{"compound": "AuMnSi2", "space_group": "P4/mmm", "method": "DFT (r2SCAN)", "formation energy [eV per atom]": -0.12}
{"compound": "VTiO4", "space_group": "P2/m", "method": "r2SCAN+U", "formation energy [eV per atom]": -2.86}
{"compound": "OsFe2O6", "space_group": "Pbcn", "method": "r2SCAN+U", "formation energy [eV per atom]": -1.47}
{"compound": "NbMg2N3", "space_group": "Imm2", "method": "DFT (r2SCAN)", "formation energy [eV per atom]": -1.22}
{"compound": "BeCoMn2", "space_group": "P42/mnm", "method": "DFT (r2SCAN)", "formation energy [eV per atom]": -0.11}
{"compound": "AgPt3Ti2", "space_group": "P4/mmm", "method": "DFT (r2SCAN)", "formation energy [eV per atom]": -0.74}
{"compound": "Ni2ScNbO6", "space_group": "R3", "method": "r2SCAN+U", "formation energy [eV per atom]": -2.51}
{"compound": "Tc2Nb", "space_group": "I4/mmm", "method": "DFT (r2SCAN)", "formation energy [eV per atom]": -0.12}
{"compound": "Al2Sr2O5", "space_group": "Cc", "method": "DFT (r2SCAN)", "formation energy [eV per atom]": -3.23}
{"compound": "trigermanium tetranitride (Ge3N4)", "space_group": "Fddd", "method": "DFT (r2SCAN)", "formation energy [eV per atom]": 0.02, "experiment": "Ge3N4 (phase not stated): formation enthalpy -68.2 kJ/mol, or -0.101 eV/atom (298 K)"}
{"compound": "NiNb3Si2", "space_group": "Pnma", "method": "DFT (r2SCAN)", "formation energy [eV per atom]": -0.58}
{"compound": "Ru3As2", "space_group": "P2/m", "method": "r2SCAN+rVV10", "formation energy [eV per atom]": -0.20}